r²SCAN+rVV10 gives monoclinic Tl₃Ce₂CrSe₆ (space group C2/m) an average Bader volume of Tl of 30.7 Å^3, an average Bader volume of Ce of 21.1 Å^3, an average Bader volume of Cr of 11.8 Å^3 and an average Bader volume of Se of 32.1 Å^3.

r2SCAN meta-GGA gives tetragonal Ca₂Pd₄CuAs₃ (space group P4̄m2) a formation energy of -0.73 eV atom⁻¹.

r2SCAN meta-GGA gives monoclinic In₂AlCrSe₆ (space group C2/c) a magnetic moment of 0.00 μB/atom.

r²SCAN+rVV10 gives Rb2LiNbS4 (space group P-1) a valence-band hole effective mass at an angle of 10° to the reciprocal axis a* of 1.2 m_e, an effective mass of holes at 7° to the b-axis of 2.4 m_e and a mh* (6° from c*) of 8.7 m_e.

r2SCAN meta-GGA predicts that hexagonal Ag₅Zn (space group P6̄2m) has a mean net atomic charge of Ag from Bader analysis of -0.06 e and a mean net atomic charge of Zn from Bader analysis of 0.32 e.

r2SCAN meta-GGA gives SmRhZn (space group Pnma) a per-atom electron population of the occupied Sm(5d) states of 2.3, a Sm 5d-band center vs. EF (occupied states) of -2.45 eV, a per-atom electron population of the occupied Rh(4d) states of 8.6, a Rh 4d-band center vs. EF (occupied states) of -2.32 eV, a per-atom electron population of the occupied Zn(3d) states of 9.9 and a Zn 3d-band center vs. EF (occupied states) of -7.24 eV.

r2SCAN meta-GGA gives rhombohedral CaY₃Cu₄ (space group R3̄m) a DOS at EF of 0.58 per eV per atom.

r²SCAN+U predicts that tetragonal Tl₄NpO₅ (space group I4/m) has a Np spin moment magnitude (with SOC) of 0.96 μ_B.